Computed values

A rhodium-for-zirconium substitution in baddeleyite (ZrO2) (charge -2, spin 1/2, about C1 symmetry, nucleus: O with 3 Zr at 2.11 to 2.23 Å and 1 Rh at 2.19 Å, 2.19 Å from the atom with the most spin) was studied in r2SCAN on HSE06 geometries (remark: this charge is never the stable one; in a test radical the isotropic part was over 25% off the all-electron value), where its ¹⁷O isotropic hyperfine coupling constant equals -21.8 MHz and its electron–nuclear dipolar coupling constant T for ¹⁷O (A∥ = A_iso + 2T) equals -2.13 MHz.
Within r2SCAN on HSE06 geometries, Ga on Al's site next to a vacancy of O in theta-Al2O3 (C2/m) (charge -1, spin 1/2, on the Al site with 4 O at a mean 1.77 Å and the O site with 3 Al at a mean 1.79 Å, about C1 symmetry, nucleus: O with 3 Al at 1.75 to 1.86 Å, 3.37 Å from the atom with the most spin) (remark: in a test radical the isotropic part was over 25% off the all-electron value) is found to have a ¹⁷O isotropic hyperfine coupling constant of -37.3 MHz and an electron–nuclear dipolar coupling constant T for ¹⁷O (A∥ = A_iso + 2T) of -2.56 MHz.
Within r2SCAN on HSE06 geometries, an iron-for-hafnium substitution in hafnon (HfSiO4) (charge -1, spin 5/2, about D2d symmetry, nucleus: O with 1 Si at 1.62 Å, 1 Fe at 2.07 Å and 1 Hf at 2.23 Å, 2.07 Å from the atom with the most spin, mean of 4 alike) (remark: in a test radical the isotropic part was over 25% off the all-electron value) is found to have a ¹⁷O isotropic hyperfine coupling constant of -16.0 MHz and an electron–nuclear dipolar coupling constant T for ¹⁷O (A∥ = A_iso + 2T) of -2.33 MHz.
Within DD-PBE0 on HSE06 geometries, Ta on Hf's site next to Y on Hf's site in HfO2 (Pca21) (charge +1, spin 1/2, about C1 symmetry, nucleus: O with 2 Hf at 2.11 to 2.15 Å, 1 Y at 2.37 Å and 1 O at 2.38 Å, with the most spin) (remark: the electron may be partly the host's own) is found to have a ¹⁷O isotropic hyperfine coupling constant of -45.5 MHz, an electron–nuclear dipolar coupling constant T for ¹⁷O (A∥ = A_iso + 2T) of -100 MHz, a ¹⁷O NQCC of -10.9 MHz and a Voronoi spin population of the atom of 0.644 electrons.
Within PBEsol on HSE06 geometries, a nickel-for-yttrium substitution in cubic Y2O3 (charge -2, spin 1/2, on the Y site with 6 O at a mean 2.28 Å, about C1 symmetry, nucleus: O with 3 Y at 2.16 to 2.22 Å, 2.95 Å from the atom with the most spin) is found to have a ¹⁷O isotropic hyperfine coupling constant of -5.90 MHz, an electron–nuclear dipolar coupling constant T for ¹⁷O (A∥ = A_iso + 2T) of -3.12 MHz, a ¹⁷O NQCC of -0.78 MHz and a Voronoi spin population of the atom of 0.019 electrons.
Within PBEsol on HSE06 geometries, a gallium–hydrogen defect pair (Ga(Hf)–H(i)) in HfZrO4 (Pc) (polar orthorhombic phase, Hf and Zr in alternate (001) planes, charge +1, spin 1/2, about C1 symmetry, nucleus: O with 2 Hf at 2.05 to 2.12 Å and 1 Zr at 2.16 Å, 4.86 Å from the atom with the most spin) (remark: a lower, rearranged state exists) is found to have a ¹⁷O isotropic hyperfine coupling constant of -3.32 MHz, an electron–nuclear dipolar coupling constant T for ¹⁷O (A∥ = A_iso + 2T) of -7.31 MHz, a ¹⁷O NQCC of 0.72 MHz and a Voronoi spin population of the atom of 0.046 electrons.
Within DD-PBE0 on HSE06 geometries, a gallium–germanium defect pair (Ga(Si)–Ge(Si)) in alpha-quartz SiO2 (P3221) (charge 0, spin 1/2, about C1 symmetry, nucleus: O with 1 Ge at 1.81 Å and 1 Ga at 2.01 Å, with the most spin) (remark: HSE06, which gave the structure, may spread the hole too far) is found to have a ¹⁷O isotropic hyperfine coupling constant of -62.3 MHz, an electron–nuclear dipolar coupling constant T for ¹⁷O (A∥ = A_iso + 2T) of -139 MHz, a ¹⁷O NQCC of -14.6 MHz and a Voronoi spin population of the atom of 0.957 electrons.
Within HSE06, a carbon–lithium defect pair (C(O)–Li(Ga)) in monoclinic Ga2O3 (charge +1, spin 1/2, on the Ga site with 6 O at a mean 2.00 Å and the O site with 4 Ga at a mean 2.01 Å, about Cs symmetry, nucleus: O with 1 C at 1.39 Å and 1 Ga at 1.90 Å, 1.39 Å from the atom with the most spin, mean of 2 alike) (remark: this charge is never the stable one) is found to have a ¹⁷O isotropic hyperfine coupling constant of -23.4 MHz, an electron–nuclear dipolar coupling constant T for ¹⁷O (A∥ = A_iso + 2T) of -16.1 MHz, a ¹⁷O NQCC of -8.72 MHz, a η of 0.76, a Voronoi spin population of the atom of 0.090 electrons and a s contribution to the site's PAW-sphere spin magnetisation of 0.003 electrons.
A lithium-for-magnesium substitution in B1 MgO (charge 0, spin 1/2, about C4v symmetry, nucleus: O with 6 Mg at 2.08 to 2.14 Å, 2.94 Å from the atom with the most spin, mean of 4 alike) was studied in PBEsol on HSE06 geometries (remark: HSE06, which gave the structure, may spread the hole too far), where its ¹⁷O isotropic hyperfine coupling constant equals -1.07 MHz, its electron–nuclear dipolar coupling constant T for ¹⁷O (A∥ = A_iso + 2T) equals -5.69 MHz, its ¹⁷O NQCC equals -0.66 MHz and its Voronoi spin population of the atom equals 0.036 electrons.